HSE06 predicts that substitutional Rh on the Si site (Rh_Si) in 4H-carborundum (lowest formation energy configuration for each q) (remark: not checked against measurements) has a relaxation volume in charge state +1 with the Fermi level at the valence band maximum of 4.1 Å3, a relaxation volume at charge +1, Fermi level at the bottom of the conduction band of 4.5 Å3, a rate of change of the formation energy with equibiaxial tensile strain in (001), charge +1, Fermi level at the top of the valence band of -138 meV/% and a strain sensitivity of the charged-state formation energy at the VBM, q = +1, uniaxial tensile stress along [100], signed per unit tensile strain of -55 meV/%.
HSE06 ΔSCF on r2SCAN geometries predicts that an O atom (neighbours Zn at 1.91 Å (which has 4 O), In at 2.07 Å (5 O), In at 2.18 Å (6 O); 2.35 Å from the defect) at an O vacancy holding one H (charge +1; as H on metal; the missing O was bonded to 2 In, 1 Ga and 1 Zn; nearest metals In at 2.0 Å, In at 2.2 Å, Zn at 2.5 Å, Ga at 2.8 Å and Zn at 3.6 Å) in amorphous In-Ga-Zn oxide (In:Ga:Zn = 5:1:3) (remark: not checked against measurements; a learned potential made the glass; the structure isn't a minimum in HSE06; without the cell's charged background, about 0.2 eV higher per unit of positive charge) has an O 1s binding energy relative to the average for oxygen in the defect-free film of -0.46 eV.
PBEsol on r2SCAN+rVV10 geometries gives rutile TiO2 with 1 B for Ti and 1 interstitial H in 8 formula units (lowest arrangement found, stress-free, space group P1, the ideal rutile cell's axes a ≤ b) (remark: not checked against measurements) an average BEC of B along a of 3.36 e, an average Born dynamical charge of B along b of 1.47 e, a site-averaged BEC of B along c of 3.63 e, an average BEC of Ti along a of 5.67 e, an average Born dynamical charge of Ti along b of 5.72 e and a site-averaged BEC of Ti along c of 6.92 e.
optB88-vdW//rev-vdW-DF2 predicts that SiHCl3(ads) on TaSi2(10-12) with Si termination (remark: the same calculation in rev-vdW-DF2 missed its lab check; some starts fell apart, so it may be short-lived) has an adsorption energy E_ads (negative = bound) of -0.51 eV and a formation energy (gas-phase references: HCl, SiH4, H2) of -3.01 eV.
r2SCAN-D4/SMD//B3LYP-D4 predicts that the Si–Si bond-breaking reaction of F⁻ with Si(SiH3)(SnH3)(OH)-SiH3, a cluster model for SiGeSn, in water (microsolvated by 3 extra waters, 1 mol/L etchant, associative route) (remark: this method missed its lab check) has a Gibbs free energy of the reactant complex relative to the separated reactants at 25 °C of 14.1 kJ mol⁻¹, a G_rel of the 1st TS (forming Si–F bond, 25 °C, zero at separated reactants) of 36.4 kJ mol⁻¹, a G(first intermediate, adduct) − G(separated reactants) at 25 °C of 14.2 kJ mol⁻¹, a ΔG(TS2, Si–Si cleavage) vs. separated reactants at 25 °C of 74.5 kJ mol⁻¹, a ΔG of the second intermediate vs. separated reactants (bond broken, new group bound to the center, 25 °C) of 56.1 kJ mol⁻¹ and a Gibbs free energy of TS3 (H transfer) relative to the separated reactants at 25 °C of 48.6 kJ mol⁻¹.
ωB97M-V//ωB97X-D3(BJ) gives the gas-phase dissociation HfCl3(OPh)⁺ → HfCl2(OPh)⁺ + Cl (remark: not checked against measurements) a 0 K dissociation energy of 3.96 eV.
ωB97M-V//ωB97X-D3(BJ) gives the SiCl3⁻ + BCl2 fragmentation channel in DEA to gaseous B(SiCl3)Cl2 (remark: not checked against measurements) a reaction threshold energy from thermochemistry at 0 K of 0.80 eV.
r2SCAN+rVV10 gives a full inhibitor layer of acetylacetone (enol) (bound by Hacac + OH* → C5H7O2* + H2O) on wurtzite CoO(0001) with 5.7 bridging OH per nm² (a model of cobalt's native oxide) (1.40 nm² cell, 2.8 molecules per nm²) a maximum pinhole diameter after loss of the most weakly bound molecule of 4.8 angstrom, a vdW surface coverage fraction of 0.83, a largest pinhole diameter of 2.5 angstrom and an average layer height above the surface, taken at the molecules' uppermost atoms of 3.5 angstrom.
DD-PBE0 on HSE06 geometries gives substitutional Zn on the Si site (Zn_Si) in alpha-quartz silicon(IV) oxide (P3221) (charge -1, spin 1/2, about C2 symmetry, nucleus: Si with 4 O at 1.58 to 1.63 Å, 1.58 Å from the atom with the most spin, mean of 2 alike) a net unpaired spin inside the atomic Voronoi polyhedron of -0.001 electrons.
rev-vdW-DF2 predicts that the band of the Ge-H stretch of GeH bonded to three Ge (one mode per cell) at the reacting site before the step O-H* + Hf(NMe2)4 → O-Hf(NMe2)3* + HNMe2 on Ge(100)-(2×1), with one OH and one H on each dimer, and every OH on the same side of the row (1.3 nm² cell) has a harmonic vibrational frequency of 1976 cm-1.
r2SCAN+rVV10 gives an unsupported 8-cation-layer (110) slab cleaved from ferroelectric o-Hf0.5Zr0.5O2 (Pca21) (polar c axis, layer-by-layer Hf/Zr ordering, 3 adsorbed NH3 per face per 37 Å² surface unit cell) (remark: not checked against measurements) a percentage change from bulk in the separation of cation layers 1 and 2 (labelled from the surface inwards, mean of upper and lower faces) of -5.7 %, a percentage change from bulk in the separation of cation layers 2 and 3 (labelled from the surface inwards, mean of upper and lower faces) of 2.0 %, a percentage change from bulk in the separation of cation layers 3 and 4 (labelled from the surface inwards, mean of upper and lower faces) of -1.3 % and a percentage change from bulk in the separation of cation layers 4 and 5 (labelled from the surface inwards, mean of upper and lower faces) of 0.8 %.
a collision-limit estimate on PBE0-D3(BJ) gives the gas-phase reaction Zr(NMe2)3(OEt) → Zr(NMe2)2(OEt) + NMe2 (remark: not checked against measurements) a log10 of an upper bound on the high-pressure rate constant in s⁻¹ at 200 °C of -19.2, a log10 of an upper bound on the high-pressure rate constant in s⁻¹ at 300 °C of -12.5 and a log10 of an upper bound on the high-pressure rate constant in s⁻¹ at 400 °C of -7.8.
optB88-vdW//r2SCAN+rVV10 gives the reaction Si2Cl6 → Si2Cl5* + Cl* on clean (110) surface of tungsten (lateral cell area: 1.13 nm²) (remark: r2SCAN+rVV10 missed its lab check on barriers) an apparent activation energy relative to the separated reactants of -0.50 eV.
HSE06 on r2SCAN+rVV10 geometries predicts that an unsupported 6-cation-layer (001) slab cleaved from ferroelectric o-ZrO2 (Pca21) (unpassivated film, in-plane lattice biaxially strained by -3%, c is the polar axis, surface names follow its pre-relaxation polarization) (remark: not checked against measurements; the film left that phase as it relaxed, and what it became depends on the search) has a (E_slab − N·E_bulk)/(2A), with E_bulk at the same strain as the slab of 1.200 J m⁻², an excess energy over the strain-free bulk monoclinic polymorph (P21/c) of 461.2 meV per cation and a vacuum level step across the film (positive-polarization side minus negative-polarization side) of 0.00 eV.
optB88-vdW//rev-vdW-DF2 gives the reaction Al(N(CH3)2)Cl2* → AlCl2* + N(CH3)2* on Al-terminated θ-CuAl2(001) (remark: the same calculation in rev-vdW-DF2 missed its lab check) an activation barrier relative to the adsorbed reactant of 0.98 eV and an E_TS relative to the gas-phase reactant of -1.39 eV.
scalar-relativistic r2SCAN gives an isolated pair of neutral Na and Ru atoms (lowest electronic state found) an energy of the highest occupied orbital at an internuclear distance of 1.8 Å of -4.07 eV, an energy of the highest occupied orbital at an internuclear distance of 2 Å of -3.97 eV, an energy of the highest occupied orbital at an internuclear distance of 2.2 Å of -3.91 eV and an energy of the highest occupied orbital at an internuclear distance of 2.4 Å of -3.87 eV.
r2SCAN with HSE06 band edges gives an interstitial Fe atom (Fe_i) in B-ditantalum pentoxide (at the chemical-potential limit giving the lowest formation energy, Δμ(Fe) = 0 eV (elemental reference)) (remark: a lower state may be missing; an unsure finite-size correction; not checked against measurements) a formation energy in the +5 charge state with the Fermi level at the valence band maximum of -10.57 eV.
HSE06 on r2SCAN geometries predicts that a Zn atom (with a share of the trapped electrons; neighbours O at 2.00, 2.02 and 2.05 Å; nearest metal Zn at 2.51 Å; 1.75 Å from the defect) at an O vacancy (charge 0; the missing O was bonded to 1 Ga and 3 Zn; nearest metals Zn at 1.7 Å, Zn at 1.8 Å, Ga at 1.8 Å, Zn at 2.6 Å and In at 3.4 Å) in amorphous InGaZnO4 (remark: such values missed their lab check; a learned potential made the glass) has a ⁶⁷Zn quadrupolar coupling constant C_Q of -14.0 MHz and an EFG asymmetry parameter η of 0.67.
rev-vdW-DF2//r2SCAN+rVV10 predicts that the reaction Al* + BF3(g) → [1 B in Al's place]* + AlF3(g) at a top Al atom (originally bonded to 3 O) on amorphous Al2O3 at zero adsorbate coverage (lateral cell area of 1.11 nm²) (remark: not checked against measurements; one patch of a glass that a learned potential made) has a conversion energy ΔE_conv of -0.35 eV.
transition-state theory on HSE06-D3(BJ)//r2SCAN+rVV10 predicts that H2 adsorbed on amorphous HfO2 surface of 6.7 OH/nm² carrying the O-MoO2Cl* product of the MoO2Cl2 step O-H* + MoO2Cl2 → O-MoO2Cl* + HCl (lateral cell area: 1.19 nm²) (remark: not checked against measurements; one patch of a glass that a learned potential made) has a k_B T² d ln k_des/dT for molecular desorption at 250 °C of 0.04 eV, a 150 °C rate constant for desorption as the intact molecule, as log10(k/s⁻¹) of 12.2, a 250 °C rate constant for desorption as the intact molecule, as log10(k/s⁻¹) of 12.3, a 350 °C rate constant for desorption as the intact molecule, as log10(k/s⁻¹) of 12.4 and a 450 °C rate constant for desorption as the intact molecule, as log10(k/s⁻¹) of 12.4.
ωB97X-D3(BJ) gives gaseous IrO (name: iridium monoxide) (remark: a ground state's spin is unsure) a vibrational zero-point energy of 0.062 eV and a harmonic frequency of 1001 cm-1.
transition-state theory on r2SCAN on r2SCAN+rVV10 geometries gives one HCl molecule in OH-containing amorphous SiO2 (OH/Si molar ratio 1/6, cell composition Si36O75H6) (remark: not checked against measurements; the glass is a bond-switching model; uncertain by an order of magnitude or more; a real film may be far more permeable; in some cells the top is approximate, as no saddle converged, or a lower path may be missing) a decadic logarithm of the gas permeability coefficient in mol/(m s Pa), low-concentration limit, 200 °C, median of 5 model cells of -26.4 and a decadic logarithm of the gas permeability coefficient in mol/(m s Pa), low-concentration limit, 400 °C, median of 5 model cells of -23.0.
r²SCAN predicts that a Zn atom (bonded to 4 O; to 5 O without the defect; 3.51 Å from the defect) at an O vacancy (charge +2; the missing O was bonded to 1 Ga and 3 Zn; nearest metals Zn at 1.8 Å, Zn at 2.3 Å, Zn at 2.3 Å, Ga at 2.3 Å and Ga at 3.2 Å) in amorphous oxide with a metal composition of In:Ga:Zn = 1:1:4 (remark: not checked against measurements; a learned potential made the glass; includes a lasting rearrangement of the glass; without the cell's charged background, about 0.2 eV higher per unit of positive charge; with the core hole its sign may differ) has a Zn 1s binding energy shift in the initial-state approximation, relative to the Zn mean in the pristine film of -0.10 eV and an initial-state zinc 1s core-electron binding energy minus that of the same atom without the defect of 0.35 eV.
optB88-vdW//rev-vdW-DF2 gives Ti(CH3CH(CH2)CH3)(CH3)Cl2* → Ti(CH3)Cl2* + CH3CH(CH2)CH3* on the Al-terminated Al3Ti(110) surface (remark: this method puts whole depositions too far uphill) a surface reaction energy ΔE, each adsorbate in its own cell of 0.21 eV.
binary-encounter-Bethe (BEB) theory on Hartree-Fock orbitals with an ωB97M-V threshold predicts that gaseous Mn(CO)3 (name: tricarbonylmanganese) (remark: not checked against measurements; Hartree-Fock's electronic state may differ from DFT's) has a total electron ionization cross section at 50 eV of 9.41 Å², a total electron ionization cross section at 70 eV of 10.5 Å², a total electron ionization cross section at 100 eV of 10.9 Å², a total electron ionization cross section at 200 eV of 9.48 Å², a total electron ionization cross section at 500 eV of 6.07 Å² and a total electron ionization cross section at 1000 eV of 3.82 Å².
optB88-vdW//rev-vdW-DF2 gives atomic Zn on Ni(111) (remark: the same calculation in rev-vdW-DF2 missed its lab check on binding energies) a harmonic Gibbs free energy of adsorption at 10 Pa and 200 °C of -0.53 eV, a harmonic Gibbs free energy of adsorption at 10 Pa and 300 °C of -0.33 eV and a harmonic Gibbs free energy of adsorption at 10 Pa and 400 °C of -0.14 eV.
B2GP-PLYP-D3(BJ)//ωB97X-D3(BJ) predicts that dissociative electron attachment to gas-phase CuO yielding O⁻ and Cu (remark: not checked against measurements) has a reaction threshold energy from thermochemistry at 0 K of 1.31 eV.
transition-state theory on rev-vdW-DF2//r2SCAN+rVV10 predicts that the reaction Ru(EtCp)2 → C14H17Ru* + H* (by C-H scission; Ru(EtCp)2 = bis(ethylcyclopentadienyl)ruthenium) at a full inhibitor layer of benzotriazole (bound by benzotriazole → C6H4N3* + ½ H2; 4.7 per nm²), less one molecule per cell, on clean (111) surface of copper (1.48 nm² periodic slab, gas held at 10 Pa) (remark: not checked against measurements; the inhibitors move aside, over an unknown barrier; with estimated vibrations) has an Arrhenius activation energy at 250 °C, relative to the adsorbed state of 2.54 eV, a decadic logarithm of the rate coefficient in s⁻¹ for reaction out of the adsorbed state at 250 °C of -10.6, a decadic logarithm of the reverse reaction rate constant, k in s⁻¹, at 250 °C of 8.7 and a log10 of the probability of reaction per gas-surface collision at 250 °C of -24.7.
r²SCAN predicts that an O vacancy with added F near the interface of amorphous HfO2 on amorphous In2O3 (5.4 Å into the amorphous HfO2 from interface 1) (remark: one site in one model; shallow levels aren't counted) has a stable charge state q for any E_F in the a-In2O3 gap of 1 e.
transition-state theory on rev-vdW-DF2//r2SCAN+rVV10 gives the reaction RuCp2 → C10H9Ru* + H* (by C-H scission, on the surface's metal atoms; RuCp2 = bis(cyclopentadienyl)ruthenium) at a full inhibitor layer of bis(dimethylamino)dimethylsilane (bound by SiMe2(NMe2)2 → SiC4H12N* + C2H6N*; 1.1 per nm²) on clean TiN(100) surface (1.78 nm² periodic slab, gas held at 10 Pa) (remark: not checked against measurements; its electronic state is in doubt; with estimated vibrations) an Arrhenius activation energy at 250 °C, relative to the adsorbed state of 1.79 eV and a decadic logarithm of the rate coefficient in s⁻¹ for reaction out of the adsorbed state at 250 °C of -4.4.
PBE0-D3(BJ)/SMD//B3LYP-D4 with no outer waters predicts that the aqueous conversion of [Pb(NH2OH)(H2O)5]²⁺ (distorted pentagonal pyramidal, singlet, ligand bound by 1 O on N, protonated at amine N) to [Pb(NH2OH)(H2O)5]²⁺ (pentagonal pyramidal, singlet, ligand bound by 1 amine N, protonated at O on N) (ligand, in any protonation state: hydroxylamine) (remark: not checked against measurements) has a standard Gibbs energy change (ΔG°, 25 °C) of 6.6 kJ mol⁻¹.
harmonic transition-state theory on rev-vdW-DF2 gives the CHCHC* fragmentation step giving CHC* + CH* on an Mo(321) slab (remark: this method missed its lab check on barriers) a log10 of the rate constant of the forward reaction in s⁻¹ at 200 °C of 4.5, a log10 of the rate constant of the forward reaction in s⁻¹ at 300 °C of 6.1, a log10 of the rate constant of the forward reaction in s⁻¹ at 400 °C of 7.2 and a log10 of the reverse rate coefficient in s⁻¹ per surface site at 300 °C, for unit coverages of the reacting species of 1.7.